First-principles data

polar orthorhombic (Pca21) ZrO2 with Al on 3.12% of the cation sites and V on 3.12% of the cation sites, stress-free, one quasi-random Zr30AlVO64 cell, single domain, axis 1 the long one and 3 along the polarization as counted from fluorite
functional: DFT-r2SCAN
remark: not checked against measurements
d<sub>33</sub>: -2.0 pm/V
d<sub>31</sub>: -7.8 pm/V
d<sub>32</sub>: -2.5 pm/V
d<sub>15</sub>: -9.2 pm/V
d<sub>24</sub>: 13.3 pm/V
d33,f piezo coefficient of a clamped thin film (c-axis direction): -4.61 pm/V

ZnO (wurtzite), Mn content 33.3% of cation sites, single-domain, fully relaxed Zn<sub>32</sub>Mn<sub>16</sub>O<sub>48</sub> supercell, one special quasi-random structure
functional: DFT-HSE06
remark: the same calculation in r2SCAN+rVV10 missed its lab check; an electronic state is unsure
d<sub>33</sub>: 13.1 pm/V
d<sub>31</sub>: -6.3 pm/V
d<sub>15</sub>: -11.4 pm/V
d33,f piezo coefficient of a clamped thin film (c-axis direction): 6.30 pm/V

Al–Gd co-doped polar o-phase HfO<sub>2</sub> (Pca2_1) with Al on 6.25% and Gd on 6.25% of cation sites, compensated by vacancies on 3.12% of O sites, mechanically free, single Hf<sub>28</sub>Al<sub>2</sub>Gd<sub>2</sub>O<sub>62</sub> SQS, monodomain, long axis as 1, polarization as 3, sign of P taken from the fluorite reference
functional: DFT-PBEsol
remark: not checked against measurements; the polar phase is strongly distorted; uncertain, as one strain is very soft; functionals disagree widely
d<sub>33</sub>: 4.8 pm/V

cation-codoped polar orthorhombic ZrO<sub>2</sub> containing La (12.5% of cation sites) and Mo (6.25% of cation sites), mechanically free, single Zr<sub>26</sub>La<sub>4</sub>Mo<sub>2</sub>O<sub>64</sub> SQS, monodomain, long axis as 1, polarization as 3, sign of P taken from the fluorite reference
functional: r²SCAN+rVV10
remark: not checked against measurements; uncertain, as one strain is very soft
d<sub>33</sub>: -4.9 pm/V
d<sub>31</sub>: -7.0 pm/V
d<sub>32</sub>: -0.8 pm/V
d<sub>15</sub>: -3.0 pm/V
d<sub>24</sub>: 11.5 pm/V

cation-codoped polar orthorhombic HfO<sub>2</sub> containing Si (6.25% of cation sites) and Sn (6.25% of cation sites), mechanically free, single Hf<sub>28</sub>Si<sub>2</sub>Sn<sub>2</sub>O<sub>64</sub> SQS, monodomain, long axis as 1, polarization as 3, sign of P taken from the fluorite reference
functional: DFT-r2SCAN
remark: not checked against measurements; the polar phase is strongly distorted; uncertain, as one strain is very soft
d<sub>33</sub>: -9.0 pm/V
d<sub>31</sub>: -21.1 pm/V
d<sub>32</sub>: 4.6 pm/V
d<sub>15</sub>: -29.1 pm/V
d<sub>24</sub>: 6.9 pm/V

wurtzite GaN with Be on 4.17% of the cation sites and Zr on 4.17% of the cation sites, stress-free, one quasi-random Ga44Be2Zr2N48 cell, single domain
functional: DFT (LDA)
remark: the same calculation in r2SCAN+rVV10 missed its lab check
d<sub>33</sub>: 3.3 pm/V
d<sub>31</sub>: -1.7 pm/V
d<sub>15</sub>: -3.4 pm/V
d33,f piezo coefficient of a clamped thin film (c-axis direction): 2.37 pm/V

polar Pca2₁ phase of HfO<sub>2</sub> with 3.12 cat.% Y and F on 1.56% of anion sites, mechanically free, single Hf<sub>31</sub>YO<sub>63</sub>F SQS, monodomain, long axis as 1, polarization as 3, sign of P taken from the fluorite reference
functional: DFT-PBEsol
remark: not checked against measurements
d<sub>33</sub>: -2.0 pm/V
d<sub>31</sub>: -2.6 pm/V
d<sub>32</sub>: -1.9 pm/V
d<sub>15</sub>: -2.5 pm/V
d<sub>24</sub>: 7.4 pm/V
d33,f piezo coefficient of a clamped thin film (c-axis direction): -3.41 pm/V

cation-codoped polar orthorhombic HfO<sub>2</sub> containing Al (12.5% of cation sites) and W (6.25% of cation sites), mechanically free, single Hf<sub>26</sub>Al<sub>4</sub>W<sub>2</sub>O<sub>64</sub> SQS, monodomain, long axis as 1, polarization as 3, sign of P taken from the fluorite reference
functional: DFT (LDA)
remark: not checked against measurements
d<sub>33</sub>: -3.1 pm/V
d<sub>31</sub>: -7.0 pm/V
d<sub>32</sub>: -2.0 pm/V
d<sub>15</sub>: -6.5 pm/V
d<sub>24</sub>: 7.2 pm/V
d33,f piezo coefficient of a clamped thin film (c-axis direction): -5.29 pm/V